Simulation summary

DFT-PBE run on Cs2GeF6(1 1 0) surface (Fm-3m), 9.7 Å film finished: surface energy = 0.14 J/m²
PET-MAD-S 1.6 (machine-learned potential) run on Al8As3PBi4 (R3m) finished: shear modulus (Hill average) = 29.63 GPa, Young's modulus (Hill average) = 75.20 GPa, elastic constant C11 = 93.82 GPa, elastic constant C12 = 32.97 GPa, elastic constant C13 = 30.11 GPa, elastic constant C33 = 115.8 GPa